| compound | space group | theory | remark | result |
|---|---|---|---|---|
| Sc₂STeSe | P2/m, No. 10 | r²SCAN+rVV10 | - | hole effective mass (harmonic mean over directions) 0.377 m₀ |
| trigonal BaGe$_{2}$Te$_{3}$ | P$\bar{3}$m1 | MS-B86bl | - | hole effective mass (harmonic mean over directions) 0.292 m₀ |
| orthorhombic Na$_{2}$HgBr$_{2}$Cl$_{2}$ | Cmmm | DFT-LDA | - | hole effective mass (harmonic mean over directions) 0.805 m₀ |
| Cu3NbSe3Te | R3m | mBJ | - | hole effective mass (harmonic mean over directions) 0.649 m₀ |
| In2Al5Sb7 | R3m | AM05 | - | hole effective mass (harmonic mean over directions) 0.149 m₀ |
| rhombohedral Al$_{2}$B$_{2}$P$_{3}$Sb | R3m | mTASK | - | hole effective mass (harmonic mean over directions) 0.271 m₀ |
| Sr4N2Se | Cmcm | GGA-PBEsol | - | hole effective mass (harmonic mean over directions) 0.935 m₀; polycrystalline shear modulus in the Voigt-Reuss-Hill approximation 27.81 GPa; modulus of elasticity (Hill average) 71.22 GPa; ν$_{H}$ 0.281; polycrystalline longitudinal sound velocity 4.431 km/s |
| monoclinic CsLiTeBr$_{4}$Cl$_{2}$ | C2 | GGA-PBEsol | doubtful | hole effective mass (harmonic mean over directions) 5.876 m₀ |
| trigonal HIrS$_{2}$ | P3m1 | GGA-PBEsol | - | hole effective mass (harmonic mean over directions) 0.770 m₀; polycrystalline shear modulus in the Voigt-Reuss-Hill approximation 23.63 GPa; modulus of elasticity (Hill average) 61.15 GPa; elastic tensor component C$_{11}$ 208.8 GPa; elastic tensor component C$_{12}$ 70.92 GPa |
| tetragonal KCdPO$_{4}$ | I$\bar{4}$ | TASK | doubtful | hole effective mass (harmonic mean over directions) 6.710 m₀ |
| tetragonal Pb$_{2}$F$_{2}$ClBr | P4mm | r²SCAN | doubtful | hole effective mass (harmonic mean over directions) 1.237 m₀ |
| monoclinic ordered CuAl$_{0.5}$In$_{0.5}$W$_{2}$O$_{8}$ | C2 | r²SCAN | - | hole effective mass (harmonic mean over directions) 2.729 m₀; maximum zone-centre vibrational frequency of the computational cell 886.5 cm⁻¹; enthalpy of mixing ΔH$_{mix}$ from the C2/c end members CuInW$_{2}$O$_{8}$ and CuAlW$_{2}$O$_{8}$ 14.30 meV per atom |
| rhombohedral HfTeH$_{2}$ | R3m | mBEEF | - | hole effective mass (harmonic mean over directions) 0.281 m₀ |
| monoclinic La$_{4}$C$_{4}$SO$_{3}$ | Cm | r²SCAN+D3(BJ) | doubtful | hole effective mass (harmonic mean over directions) 1.626 m₀ |
| orthorhombic ordered Ga$_{0.5}$Al$_{0.5}$P$_{0.5}$Sb$_{0.5}$ | Pmm2 | GGA-PBEsol | doubtful: the gap is so narrow that the bands may be inverted | hole effective mass (harmonic mean over directions) 0.155 m₀ |
| tetragonal Ca$_{5}$Bi$_{2}$O$_{2}$ | P4/mmm | r²SCAN | - | hole effective mass (harmonic mean over directions) 0.222 m₀; maximum zone-centre vibrational frequency of the computational cell 435.5 cm⁻¹ |
| orthorhombic Zn$_{2}$HfO$_{4}$ | Imma | r²SCAN+rVV10 | - | hole effective mass (harmonic mean over directions) 1.448 m₀ |
| monoclinic ordered Ti$_{0.5}$Zr$_{0.5}$S$_{1.5}$Se$_{0.5}$ | Cm | rVV10 | doubtful: the gap is so narrow that the bands may be inverted | hole effective mass (harmonic mean over directions) 0.262 m₀ |
| hexagonal FrLuTe$_{2}$ | P6$_{3}$/mmc | r²SCAN+SOC | - | hole effective mass (harmonic mean over directions) 0.361 m₀ |
| SnGeSi2O8 | Cmm2 | GGA-PBEsol | - | hole effective mass (harmonic mean over directions) 1.366 m₀; polycrystalline shear modulus in the Voigt-Reuss-Hill approximation 146.4 GPa; modulus of elasticity (Hill average) 366.5 GPa; ν$_{H}$ 0.252; polycrystalline longitudinal sound velocity 8.869 km/s |
| tetragonal Na$_{2}$ZnSnS$_{4}$ | I$\bar{4}$2m | N12-SX | doubtful | hole effective mass (harmonic mean over directions) 1.731 m₀ |
| BaCa2SiO5 | P-42m | GGA-PBEsol | doubtful | hole effective mass (harmonic mean over directions) 0.843 m₀ |
| monoclinic HfSiGe$_{2}$O$_{8}$ | C2/m | r²SCAN | - | hole effective mass (harmonic mean over directions) 1.610 m₀ |
| trigonal ordered Ba$_{0.5}$Sr$_{0.5}$Al$_{2}$O$_{4}$ | P$\bar{3}$1m | r²SCAN+D3(BJ)-ATM | - | hole effective mass (harmonic mean over directions) 2.324 m₀ |